Simulation summary

When rock-salt TiC in #225 (-0.5% axial strain in the [110] direction) is calculated with TM, the electronic DOS in a window of about ±0.2 eV centered on the Fermi energy is 0.143 states/eV per atom, the strain energy is 0.429 meV atom⁻¹ and the stress along the uniaxial loading direction (positive for tension) is -1.844 GPa.

When C<sub>6</sub>H<sub>11</sub>NO<sub>5</sub> in #1 (+1.5% axial strain in the [010] direction) is calculated with GLLB-SC, the calculated VBM–CBM gap is 7.68 eV.

When NbPdSi in Pnma is calculated with LDA, the electronic DOS in a window of about ±0.4 eV centered on the Fermi energy is 0.575 states/eV per atom.

When Sn<sub>3</sub>Si<sub>3</sub>C<sub>4</sub>Ge<sub>2</sub> in #8 is calculated with LDA, the calculated VBM–CBM gap is 0.00 eV.